Formula & Symmetry & Case & Theory & Result & experimental value \\
\hline
V$_{4}$BaO$_{9}$ & P2/c & (101)-oriented surface & r2SCAN+U & surface energy 0.7 J/m² & - \\
KCd(CO3)F & P-6c2 & - & r2SCAN+rVV10 & bulk modulus 55 GPa & - \\
In$_{2}$CaS$_{4}$ & Imma & - & r2SCAN & formation energy -1.2 eV per atom & - \\
tetragonal Fe$_{2}$B & I4/mcm & (321)-oriented surface & r2SCAN & surface energy 2.9 J/m² & - \\
OsMnTa$_{2}$ & Fm$\bar{3}$m & - & r2SCAN & formation energy -0.3 eV per atom & - \\
AlC$_{4}$N$_{2}$H$_{4}$Br$_{3}$ & C2/c & - & r2SCAN+D4 & bulk modulus 14 GPa & - \\
Al$_{2}$Sr$_{2}$SiO$_{7}$ & P2$_{1}$ & - & HSE06 & theoretical band gap 6.0 eV & Al2Sr2SiO7 (tetragonal, P-421m): optical gap 5.72 eV (powder, host absorption edge, undoped, diffuse reflectance) \\
NiCl$_{2}$O$_{8}$ & R$\bar{3}$ & - & r2SCAN+U+rVV10 & barrier to sliding 5.98 meV/Å²; barrier to sliding, at the harder gap if there are two 5.98 meV/Å² & - \\
TaHf$_{7}$C$_{8}$ & Fm$\bar{3}$m & (100)-oriented surface & r2SCAN & surface energy 1.8 J/m² & - \\
Sn$_{2}$GaFe$_{3}$ & P6/mmm & (10$\bar{1}$1)-oriented surface & r2SCAN & surface energy 1.3 J/m² & - \\
L21 AlCrFe$_{2}$ & - & - & r2SCAN & shear modulus 82 GPa; Young's modulus 204 GPa & - \\
AgSbTe & Pnma & - & HSE06 & theoretical band gap 0.1 eV & - \\
RhZr4N3 & P63/mmc & - & r2SCAN & magnetic moment 0.0 μB per atom & - \\
V2SiC & P63/mmc & face: (0 0 1), rich: Si & r2SCAN & surface energy of the lowest termination of (001) at the Si-rich limit 2.88 J/m² & - \\
NaBaYSe3 & Cmcm & - & HSE06 & magnetic moment 0.0 μB per atom & - \\
Au$_{11}$SrGe & C2/m & - & r2SCAN & theoretical band gap 0.0 eV & - \\